DFT results

Ag2ZnCdInGa (Pm), 2 + 2 superlattice by HSE06 => calculated bandgap 0.00 eV